Computed values

Ti2Rh5Si in Pbam, neutral Si-on-Rh antisite (next to 6 Rh, 2 Si and 4 Ti), 32-atom cell, from the pure elements
functional: OFR2
remark: doubtful: it includes the strain energy of another functional's geometry
defect formation energy: 0.92 eV

tantalum sulfide (Ta5S8) in #12, nanosheet, layer count 1
functional: rev-vdW-DF2
density of states within about 0.2 eV of the Fermi level: 0.290 states/eV per atom

Zr-Co-Ni compound Zr2CoNi9 in #123, neutral Zr vacancy, 48-atom simulation cell, with respect to the elemental phases
functional: r2SCAN meta-GGA
defect formation energy: 3.62 eV

Bi2Sb2S3Se3 in #26
functional: r²SCAN+D3(BJ)
lattice constant a: 3.985 Å
lattice constant b: 11.35 Å
lattice constant c: 11.67 Å
density: 6.259 g/cm³
mean distance to the nearest neighbour: 2.646 Å
mean spacing of the layers: 5.834 Å